Calculated properties

Task: estimate the DFT (PBE) result for iron nickel phosphide (FeNiP$_4$) (P2$_1$).
Answer: net magnetization 0.0 μB/atom

Task: estimate the r2SCAN+rVV10 result for Cs3(PF6)2I (R-3c).
Answer: net magnetization 0.0 μB/atom